First-principles data

amorphous SiBCN with 8% H (modelled as Si28B24N54C8H10), reaction Si-C + NH3 → Si-NH2 + H-C of one molecule with one Si-C bond, at one 1.77 Å bond picked for a low transition state and for a low product, with the attacked Si bonded to 2 N and 1 C, and the leaving C to 1 B and 2 Si at angles of 110° and 117° to the bond
functional: r²SCAN+rVV10
remark: the glass is a bond-switching model; other bonds change too; this glass's gap and easiest reactions may be those of defects; the attacked bond doesn't fully break
ZPE-corrected minus uncorrected reaction energy (both measured from the free gas and the empty glass): 0.10 eV

polar orthorhombic (Pca21) HfO2 with Ce on 6.25% of the cation sites, (111) film at -3% biaxial strain, one quasi-random Hf30Ce2O64 cell, single domain, axis 1 the long one and 3 along the polarization as counted from fluorite
functional: DFT-r2SCAN
remark: not checked against measurements
out-of-plane d$_{33}$,f of a substrate-clamped film: -4.56 pm/V

CH$_{2}$C(C)CH on the (10$\bar{1}$1) surface of ruthenium
functional: optB88-vdW//rev-vdW-DF2
remark: the same calculation in rev-vdW-DF2 missed its lab check
formation energy ΔE$_{f}$ with respect to gaseous CH$_{4}$ and H$_{2}$: 3.42 eV

(101) face of α-cristobalite (SiO$_{2}$) bearing 4.9 single silanol groups per square nanometer, reaction O-H* + MoOCl4 → O-MoCl4(OH)*, 1.63 nm² cell, gas at 10 Pa
functional: transition-state theory on r²SCAN+rVV10
remark: this method missed its lab check on sticking probabilities; a higher saddle may lie on the way; with estimated vibrations
log10 of the forward prefactor in s⁻¹ at 250 °C, with the adsorbed state as the initial state: 12.9
common logarithm of the forward reaction rate coefficient (per second, from the adsorbed state) at 250 °C: 7.9

amorphous In-Zn oxide (In:Zn = 1:2), O atom (neighbours Zn at 2.05 Å (which has 4 O), In at 2.12 Å (5 O), In at 2.12 Å (6 O), Zn at 2.16 Å (5 O); 2.39 Å from the defect) at an O vacancy holding two H (charge +1; as two H on metals; the missing O was bonded to 2 In and 2 Zn; nearest metals Zn at 1.9 Å, In at 2.1 Å, In at 2.3 Å, Zn at 3.0 Å and Zn at 3.4 Å)
functional: HSE06 on r²SCAN geometries
remark: a learned potential made the glass; this form is never the stable one in HSE06
N$_{s}$↑ − N$_{s}$↓ in the atom's PAW sphere: 0.004 electrons
atomic p spin population (PAW sphere): 0.091 electrons

β-moly disilicide, Ti at an interstitial site
functional: DFT-r2SCAN
nearest-neighbor Ti-Si distance (charge state +2): 2.22 Å

m-ZrO$_{2}$($\bar{1}$11) hydroxylated with 4.5 bridging OH nm⁻², reaction O-H* + Mo(C6H6)2 → O-Mo(C6H6)(C6H6·H)*, 1.33 nm² cell
functional: optB88-vdW//r²SCAN+rVV10
remark: r2SCAN+rVV10 missed its lab check on barriers; a lower path may exist; from a constrained structure, not a true saddle
activation energy E$_{a}$ referenced to the adsorbed state: 2.66 eV

carbon (Fd$\bar{3}$m), In substituting for C at the (111) coherent twin boundary, charge 0, with its carrier, as in a heavily doped crystal
functional: DFT-r2SCAN
Bader charge of In at the site nearest the fault plane: 1.33 e
nearest-neighbor distance of In on the site nearest the fault plane: 1.888 Å
net atomic charge of In from Bader analysis, far from the fault: 1.34 e
distance between In and its closest neighboring atom, far from the fault: 1.887 Å
V$_{rel}$ (far from the fault): 16.4 Å³

amorphous phase of In-Ga-Zn-O with 1:3:6 cation stoichiometry, O atom (of a hydroxyl; neighbours Zn at 1.94 Å (which has 4 O), Zn at 2.07 Å (3 O), Ga at 2.34 Å (5 O); H at 0.979 Å; 0.98 Å from the defect) at interstitial H (charge -1; as a hydroxyl; nearest metals Zn at 2.4 Å, Zn at 2.5 Å, Ga at 2.8 Å, Ga at 2.9 Å and Zn at 2.9 Å)
functional: DFT-r2SCAN
remark: such values missed their lab check; a learned potential made the glass; it may ionize in a larger cell; metals trap two of the electrons, and in HSE06 such forms are almost never as stable as charge +1
NQCC C_Q for ¹⁷O: -5.16 MHz
quadrupolar asymmetry parameter η$_{Q}$: 0.51

neutral He atom interacting with a neutral W atom in vacuum, lowest electronic state found
functional: scalar-relativistic r²SCAN
energy difference ΔE between the second-lowest and lowest electronic configurations found at a separation of 0.1 Å: 0.17 eV
energy difference ΔE between the second-lowest and lowest electronic configurations found at a separation of 0.125 Å: 0.19 eV
energy difference ΔE between the second-lowest and lowest electronic configurations found at a separation of 0.15 Å: 0.26 eV
energy difference ΔE between the second-lowest and lowest electronic configurations found at a separation of 0.2 Å: 0.31 eV
energy difference ΔE between the second-lowest and lowest electronic configurations found at a separation of 0.25 Å: 0.33 eV
energy difference ΔE between the second-lowest and lowest electronic configurations found at a separation of 0.3 Å: 0.38 eV

bulk solid ZnF$_{2}$ (P42/mnm), etch reaction ZnF2(s) + 2 CH4(g) → Zn(CH3)2(g) + 2 HF(g)
functional: HSE06-D3(BJ)//r²SCAN+rVV10
remark: only r2SCAN+rVV10 has a lab check's verdict
overall reaction energy per removed atom: 4.20 eV

antiperovskite Ca3TlN, DFT-r2SCAN optimised crystal structure
functional: LAK + Boltzmann transport with a constant relaxation time
remark: the same calculation in r2SCAN missed its lab check on Hall coefficients for a constant mean free path; the mean Hall coefficient's sign depends on the scattering that is assumed
ordinary Hall coefficient for ω$_{cτ}$ ≪ 1 at 295 K (R$_{H}$ < 0 for electrons): 2.54 ×10⁻¹⁰ m³/C

vacant Ga site with added H near the interface between amorphous Al$_{2}$O$_{3}$ and the amorphous InGaZnO$_{4}$ beneath it, 2.2 Å into the amorphous InGaZnO4 from interface 1
functional: DFT-HSE06
remark: one site in one model; an unsure charge correction; the passivant doesn't stay bonded at the defect; includes a wider rearrangement of the stack; its depth differs with its charge; not checked against measurements
E$_{b}$(H) referenced to H interstitial 4.7 Å inside a-InGaZnO$_{4}$, bound > 0, E$_{F}$ = E$_{C}$ of a-InGaZnO$_{4}$: 0.51 eV

H-loss channel forming SnH(AsH$_{3}$)⁻ in DEA to gaseous SnH$_{2}$(AsH$_{3}$)
functional: PBE0-D3(BJ)//ωB97X-D3(BJ)
remark: not checked against measurements
thermodynamic energy threshold E$_{thr}$ at 0 K: 1.70 eV

amorphous Si$_{3}$N$_{4}$ surface with 4.3 NH$_{2}$ nm⁻² and 4.3 NH nm⁻², reaction NH2* + BuCCH → C6H9* + NH3 (BuCCH = 1-hexyne), 1.16 nm² cell, gas at 10 Pa
functional: transition-state theory on ωB97M-V//r²SCAN+rVV10
remark: r2SCAN+rVV10 missed its lab check on sticking probabilities; its edge-sharing tetrahedra may be unusually reactive; one patch of a glass that a learned potential made; the slab has a lower form; with estimated vibrations
common logarithm of the forward reaction rate coefficient (per second, from the adsorbed state) at 250 °C: -7.0

SiH$_{3}$N(C(CH$_{3}$)(NCH(CH$_{3}$)$_{2}$))(CH(CH$_{3}$)$_{2}$) bound to the (0001) facet of Co
functional: detailed balance with unit sticking on optB88-vdW//rev-vdW-DF2
remark: the same calculation in rev-vdW-DF2 missed its lab check on binding energies; some starts fell apart, so it may be short-lived
log10(k$_{d}$/s⁻¹) for desorption at 200 °C: 10.4
log10(k$_{d}$/s⁻¹) for desorption at 300 °C: 11.6
log10(k$_{d}$/s⁻¹) for desorption at 400 °C: 12.5

aqueous hydrolysis of the silicon model compound SiH$_{2}$(OH)-Si(SiH$_{3}$)$_{3}$ at the Si-Si bond, 3 further explicit waters, in pure water, direct path with no adduct
functional: ωB97M-V/SMD//B3LYP-D4
remark: this method missed its lab check
free energy of the pre-reaction complex with respect to the isolated reactants at 25 °C: 13.8 kJ mol⁻¹
first-step activation free energy measured from the separated reactants (Si–O formation with Si–Si scission and H transfer, 25 °C): 71.5 kJ mol⁻¹
Gibbs free energy of the intermediate (bond cleaved, new group on the central atom) relative to the separated reactants at 25 °C: 47.4 kJ mol⁻¹
Gibbs free energy change from the separated reactants to the product complex at 25 °C: -73.9 kJ mol⁻¹

surface reaction Al(N(CH$_{3}$)$_{2}$)Cl(ads) → Al(N(CH$_{3}$)$_{2}$)(ads) + Cl(ads) on RhAl(110) with Al/Rh termination
functional: harmonic transition-state theory on RPBE//rev-vdW-DF2
lg(k$_{fwd}$/s⁻¹) at 200 °C: 8.5
lg(k$_{fwd}$/s⁻¹) at 300 °C: 9.5
lg(k$_{fwd}$/s⁻¹) at 400 °C: 10.1
log10 of the reverse rate constant in s⁻¹ at 300 °C, per site at unit coverages: 10.9

GaAs(110) with OH on every surface Ga and H on every surface As, one per atom, reaction O-H* + Hf(NMe2)4 → O-Hf(NMe2)3* + HNMe2 (first ligand exchange), 1.35 nm² cell
functional: ωB97M-V//r²SCAN+rVV10
remark: r2SCAN+rVV10 missed its lab check on barriers; a barrierless path may exist; a lower path may exist
E$_{a}$ (relative to the adsorbed state): 0.05 eV
transition state energy with respect to the isolated reactants: -1.17 eV
reverse barrier from the adsorbed products: 0.96 eV
ΔE‡_overall, largest rise from any state to a subsequent one, desorption step included: 0.72 eV

the second transition state in the aqueous cleavage of the Si-O bond of Si(OH)2F-OSiH3 (a cluster model of SiO2) by acetic acid, 3 further explicit waters, etchant at 1 mol/L, associative path; at this point: H transfer
functional: B3LYP-D4/C-PCM
Si–O(leaving group) distance: 1.819 Å
imag. freq. (abs. value): 403 1/cm

a-InGaZnO$_{4}$ cooled at a rate of 270 × 10¹² K/s, O atom (neighbours Zn at 1.99 Å (which has 3 O), Ga at 1.99 Å (5 O), Ga at 2.05 Å (5 O), In at 2.20 Å (6 O); 2.74 Å from the defect) at an O vacancy (charge 0; the missing O was bonded to 1 Ga and 2 Zn; nearest metals Ga at 1.5 Å, Zn at 1.7 Å, Zn at 1.9 Å, Ga at 2.7 Å and Ga at 2.7 Å)
functional: HSE06 on r²SCAN geometries
remark: such values missed their lab check; a learned potential made the glass; includes a lasting rearrangement of the glass
NQCC C_Q for ¹⁷O: -1.35 MHz
quadrupolar asymmetry parameter η$_{Q}$: 0.29

CaAuSn (Imm2), r2SCAN structure, axes a < b < c
functional: r²SCAN + Boltzmann transport with a constant mean free path
remark: this method missed its lab check; a component's sign depends on the scattering that is assumed; the bands' parts of the mean Hall coefficient nearly cancel, so unequal scattering could change even its sign; so anisotropic that a polycrystal's value can lie far from the mean
weak-field ordinary Hall coefficient at 295 K with the magnetic field along the a axis: -5.54 ×10⁻¹⁰ m³/C
295 K ordinary Hall coeff. (low field, B along b, − for electrons, + for holes): 16.0 ×10⁻¹⁰ m³/C
ordinary weak-field Hall coefficient at 295 K with the field along the c axis (negative for electron-like carriers): -9.00 ×10⁻¹⁰ m³/C
orientation-averaged normal Hall coefficient at 295 K (low field, negative for n-type conduction): 0.483 ×10⁻¹⁰ m³/C

Rh in place of one Si atom 4.5 Å below the Si-terminated CoSi2(111) surface
functional: rev-vdW-DF2
remark: this method missed its lab check on pure metals; the thin clean slab is slightly more stable with its upper planes slid
substitutional formation energy E$_{form}$ (Rh supplied by solid rhodium, Si removed to solid silicon): 0.25 eV
segregation energy ΔE$_{seg}$ referenced to a like site 6.1 Å beneath the surface (negative values favour this site): -0.02 eV

cleavage of the Zr–O bond by H$_{2}$O$_{2}$ (O–O bond retained) in water for the Zr(OH)$_{2}$F-OZr(OH)$_{3}$ cluster model of ZrO$_{2}$, 3 further explicit waters, etchant at 1 mol/L, a path on which the metal first binds the new group
functional: ωB97M-V/SMD//B3LYP-D4
remark: this method missed its lab check; includes the metal's uptake of water; the metal may hold too few waters; forms with a further bridge, which can be much lower, were left out
free energy of the pre-reaction complex with respect to the isolated reactants at 25 °C: -49.0 kJ mol⁻¹
Gibbs energy change at 25 °C from the separated reactants to the first intermediate (bond uncleaved, metal bearing a new group other than water): -59.1 kJ mol⁻¹
Gibbs free energy of the second transition state (H transfer) relative to the separated reactants at 25 °C: -55.6 kJ mol⁻¹
G$_{rel}$ of intermediate 2 after coordination of a new non-water ligand to the metal and before bond cleavage (25 °C, reference: separated reactants): -94.4 kJ mol⁻¹
G$_{rel}$ of the 3rd TS (Zr-O bond-breaking step, T = 25 °C, zero at isolated reactants): -6.1 kJ mol⁻¹
Gibbs free energy change from the separated reactants to the product complex at 25 °C: -56.6 kJ mol⁻¹

gaseous AsEt3, name: triethylarsine
functional: ωB97X-D3(BJ)
charge on the As atom from Hirshfeld population analysis (HPA): 0.15 e
stockholder (Hirshfeld) charge on each ethyl ligand: -0.05 e

polar orthorhombic (Pca21) ZrO2 with Mg on 3.12% of the cation sites and compensating vacancies on 1.56% of the O sites, (111) film at -3% biaxial strain, one quasi-random Zr31MgO63 cell
functional: r²SCAN+rVV10
mass density: 6.107 g/cm3
effective frequency of the polar lattice vibrations: 313 1/cm

a Ga dangling bond (backed by three N) near the interface of SiO2 on the polar faces of GaN, 0.7 Å into the GaN from interface 1, the Ga face, (0001), of GaN against SiO2, total charge 0, reaction: among the atoms of Ga• + HF, a step that breaks N-Ga, Ga-F and O-H and forms Ga-H, Ga-F and Ga-O
functional: DFT-HSE06
remark: one path at one site in one model; not checked against measurements
ΔE = E$_{final}$ − E$_{initial}$: 1.37 eV

H–Si(100)(2×1) with one Si–H bond per dimer atom, S atom (in O2S; bonded to 2 O, and to Si of the surface) of reacted SO2 (inserted into a surface Si-Si bond), coverage 0.85 per nm²
functional: HSE06 ΔSCF on r²SCAN+rVV10 geometries
remark: not checked against measurements; other products may be lower; less sure, as electrons probably drifted into a level that the hole pulls down
S 2p3/2 binding energy shift relative to S bonded to 2 O in gas-phase SO$_{2}$: -4.89 eV

BCC W(110) to CsCl-type NiAl(110) contact, listed from the bottom up, matched at 6:4 surface cells, strained by up to 2.2%, each crystal's close-packed rows turned from the last one's by 16°
functional: PBEsol + Landauer transport
remark: the same calculation in r2SCAN missed its lab check on sharp joins of pure metals; an idealized interface
area-specific resistance: 2.39 fΩ m²
average reflection probability R for electrons incident from the lower W side: 66.5 %
⟨R⟩ from the top NiAl side: 72.5 %
area-normalised Landauer conductance, G/A: 0.2907 ×10¹⁵ S/m²

gaseous Cu(C2H4), name: (ethylene)copper
functional: ωB97M-V//ωB97X-D3(BJ)
Cu 4s character of the added electron's orbital in the dissociated anion: 99 %
root-mean-square (RMS) radius of the attached electron's orbital in the fragmented anion: 2.2 Å

platinum (Fm$\bar{3}$m), free-standing (111) slab, 4.98 nm thick,, 22 atomic layers
functional: RPBE on rescaled PBEsol geometries
DOS at E$_{F}$: 2.23 states/(eV atom)

bare α-Al2O3(0001), ordered monolayer of the carboxylic acid C12H24O2 (R-COOH → RCOO* + H*, R = undecyl, H* on a surface anion), 5.11 molecules per nm², 1 per cell
functional: optB88-vdW on rev-vdW-DF2 geometries
remark: not checked against measurements
reaction energy per molecule relative to the uncoated surface and gas-phase molecules (negative = favorable): -3.49 eV